Computed values

According to ωB97M-V/SMD//B3LYP-D4 with no outer waters, [Zr(C₂H₄NO₂)(OH)₃(H₂O)](aq) (distorted octahedral, singlet, ligand bound by 1 amine N and 1 carboxyl O; ligand, in any protonation state: glycinate) has an intrinsic atomic orbital partial charge on zirconium of 1.71 e, an intrinsic atomic orbital charge on the glycinate ligand of -0.48 e, a mean IAO partial charge on the OH ligands of -0.46 e, an aqua ligand charge (IAO) of 0.16 e and an intrinsic atomic orbital (IAO) charge of the most positive hydrogen of 0.436 e.
At the ωB97M-V/SMD//B3LYP-D4 with no outer waters level, [Zr(C₃H₄O₃)(OH)₂(H₂O)₃](aq) (distorted pentagonal bipyramidal, singlet, ligand bound by 1 alcohol O and 1 carboxyl O; ligand, in any protonation state: L-lactate) shows an intrinsic atomic orbital partial charge on zirconium of 1.70 e, an intrinsic atomic orbital charge on the L-lactate ligand of -1.19 e, a mean IAO partial charge on the H₂O ligands of 0.16 e, a mean IAO partial charge on the OH ligands of -0.50 e and an intrinsic atomic orbital (IAO) charge of the most positive hydrogen of 0.440 e.